{"formula": "SnZnSe2", "case": "ultrathin sheet, two monolayers in the same orientation, selenium above zinc", "xc": "PBE+D3(BJ)", "interlayer binding energy of the bilayer [J/m²]": 0.315}
{"formula": "NbS2 (niobium disulfide)", "case": "ultrathin sheet, 180°-twisted bilayer, S-on-S stacking", "xc": "PBE+D2", "mean density of states in a window of roughly ±0.2 eV centred on E_F [states/eV per atom]": 0.564}
{"formula": "SnPtSe2S2", "sg": "No. 10", "case": "4/4 superlattice", "xc": "rev-vdW-DF2", "formation energy from the elements [eV atom⁻¹]": -0.4}
{"formula": "Mg3O2S", "sg": "P-3m1", "xc": "LDA (VWN)", "m_e* [m₀]": 0.28}
{"formula": "Cd2MgZnS2Se2", "sg": "No. 156", "case": "1/1 superlattice", "xc": "MACE-MPA-0 (machine-learned potential)", "C44 [GPa]": 14.42, "Poisson's ratio (Voigt–Reuss–Hill average)": 0.344, "polycrystalline P-wave velocity [km/s]": 4.077, "polycrystalline transverse sound velocity [km/s]": 1.989, "Debye temperature from elastic constants [K]": 224.9}
{"formula": "CdCl2 (cadmium chloride)", "case": "ultrathin sheet", "xc": "HSE03", "calculated E_g [eV]": 5.1}
{"formula": "GaSbAl2N2As2", "sg": "No. 156", "case": "1/1 superlattice", "xc": "MACE-MPA-0 (machine-learned potential)", "G_VRH [GPa]": 13.22, "Young's modulus (Voigt–Reuss–Hill average) [GPa]": 37.59, "C11 [GPa]": 107.7, "C12 [GPa]": 81.84, "C13 [GPa]": 60.62, "C33 [GPa]": 104.5}
{"formula": "SnSSe", "case": "ultrathin sheet, two monolayers in the same orientation, sulfur above selenium", "xc": "PET-OMAD-S+D3(BJ) (machine-learned potential)", "interlayer binding energy of the bilayer [J/m²]": 0.312}
{"formula": "MoWTe2Se2", "sg": "P3m1", "case": "1 + 1 superlattice", "xc": "DFT-LDA", "formation energy from the elements [eV atom⁻¹]": -0.4}
{"formula": "NiPdAgSn", "sg": "P4/nmm", "case": "1 + 1 superlattice", "xc": "DFT (PBE)", "mean density of states in a window of roughly ±0.4 eV centred on E_F [states/eV per atom]": 0.473}
{"formula": "tetragonal tungsten disilicide", "xc": "DFT (PBEsol)", "mean density of states in a window of roughly ±0.4 eV centred on E_F [states/eV per atom]": 0.123}
{"formula": "LiCdB2", "sg": "No. 164", "case": "2/2 superlattice", "xc": "DFT (PBE)", "remark": "doubtful: it includes the strain energy of another functional's geometry", "formation energy from the elements [eV atom⁻¹]": 0.2}